Simulation summary

[transition-state theory on rev-vdW-DF2//r2SCAN+rVV10] H/O/TiN(111) with a full O layer on the next-layer N sites and an H:O ratio of 1:3, H sitting on O, reaction O-H* + Ru(EtCp)2 → O-Ru(EtCp)* + EtCpH (Ru(EtCp)2 = bis(ethylcyclopentadienyl)ruthenium) at a full inhibitor layer of 3-hexyne (bound by hexyne + H* → C6H11*; 3.1 per nm²), 10 Pa gas pressure, 1.62 nm² cell (remark: not checked against measurements; from a constrained structure, not a true saddle; the final products' energy is unknown; with estimated vibrations): log10 of the net rate per site in s⁻¹, ignoring competing reactions (150 °C) = -59.2, log10 of the net rate per site in s⁻¹, ignoring competing reactions (250 °C) = -48.1, log10 of the net rate per site in s⁻¹, ignoring competing reactions (350 °C) = -40.5
[transition-state theory on ωB97M-V//r2SCAN+rVV10] hydroxylated monoclinic HfO2(-111), with 2.3 terminal OH and 2.3 bridging OH per nm², bis(ethylcyclopentadienyl)ruthenium adsorbed on a full inhibitor layer of aniline (bound by aniline + OH* → C6H6N* + H2O; 4.6 per nm²), less one molecule per cell,, 1.31 nm² cell (remark: not checked against measurements; with estimated vibrations): Arrhenius activation energy of molecular desorption (250 °C) = 0.84 eV, log10 of the rate constant of molecular desorption in s⁻¹ (150 °C) = 8.3, log10 of the rate constant of molecular desorption in s⁻¹ (250 °C) = 10.2, log10 of the rate constant of molecular desorption in s⁻¹ (350 °C) = 11.5